Simulation summary

According to a mean-field microkinetic model on RPBE//rev-vdW-DF2 (worse than guessing on published processes), tungsten thermal ALD on W(110), precursor WOCl4, second reactant O2, third reactant H2 (doses: 10 Pa for 2 s then 100 Pa for 10 s then 100 Pa for 10 s, with 5 s purges) (remark: this model missed its lab check; saturation is unsure, as dense layers rebuild the surface; no growth of W, with solid WO3 favoured; that may be false, as this functional puts deposition too far uphill) has a net growth per cycle of tungsten at a deposition temperature of 100 °C of 0.00 atoms/nm².